Computed values

La<sub>2</sub>Pd<sub>4</sub>Sb<sub>3</sub>As (P-4m2), neutral Sb antisite on the Pd site (site 3 of 3), 30-atom cell
functional: r²SCAN
average displacement of first-nearest-neighbor atoms away from the defect site: 0.250 angstrom
maximum host-atom displacement: 0.665 angstrom

Ti4InN2Se (Amm2)
functional: BEEF-vdW
N(E) within ~0.4 eV of E<sub>F</sub>: 0.538 states/eV per atom